* free-standing (001) slab of polar orthorhombic (Pca21) Hf$_{0.5}$Zr$_{0.5}$O$_{2}$ with 6 cation layers, [001] polar axis, alternating Hf/Zr cation planes, OH⁻ adsorption on the positive face and H⁺ adsorption on the negative face, 3 of each per 53 Å² (1×2) cell: PBEsol on r²SCAN+rVV10 geometries (remark: not checked against measurements; includes the effect of the field from its faces' net charge; rough, as the bare film leaves this phase) energy change from the bare film (per pair of charges put on the faces, taking up H2O, negative if favorable) -1.466 eV
* freestanding (001)-oriented tetragonal HfO$_{2}$ (P42/nmc) thin film with a thickness of 6 cation layers, indices w.r.t. 3.6×3.6×5.2 Å cell, O swapped for 2 F on both sides, 2× per side per 25 Å²: r²SCAN+rVV10 (remark: not checked against measurements; the bare film is only metastable; it may have no barrier to the lower form; only metastable) energy change from the bare film (per O replaced by 2 F, taking up HF and giving off H2O, negative if favorable) -2.082 eV, change in ionisation energy from the bare film (from the bulk band edge, mean of both faces) 0.40 eV
* freestanding (112)-oriented tetragonal ZrO$_{2}$ (P42/nmc) thin film with a thickness of 8 cation layers, indices w.r.t. 3.6×3.6×5.2 Å cell, O swapped for 2 F on both sides, 1× per side per 37 Å²: r²SCAN+rVV10 (remark: not checked against measurements; the bare film is only metastable; it may have no barrier to the lower form; only metastable) energy change from the bare film (per O replaced by 2 F, taking up HF and giving off H2O, negative if favorable) -3.167 eV, change in ionisation energy from the bare film (from the bulk band edge, mean of both faces) 1.71 eV
* (0001)-cut slab of B4 (wurtzite, P63mc) AlN with 6 cationic layers and vacuum on both sides, p(2×2), 1 extra N³⁻ on the + face and 1 N³⁻ vacancies on the − face per 33 Å² cell: LDA on r²SCAN+rVV10 geometries (remark: not checked against measurements; unsure, as the film's gap is nearly or fully closed in r2SCAN+rVV10; the bare film is only metastable) energy change from the bare film (per pair of charges put on the faces, negative if favorable) -1.456 eV